First-principles data

- bare Cu(111), Zn atom (in ClZn; bonded to Cl, and to 3 Cu of the surface) of reacted ZnCl2 (split into ClZn (on Cu) and Cl (on Cu)), coverage 1.14 per nm²: r²SCAN+rVV10 (remark: other products may be lower) interatomic distance between bonded Zn and Cl atoms 2.10 Å, closest Zn–Cu contact distance to the surface 2.44 Å, maximum bond length r_max(Zn–Cu_surf) 2.47 Å, z coordinate relative to the highest non-hydrogen atom of the slab without adsorbate 2.0 Å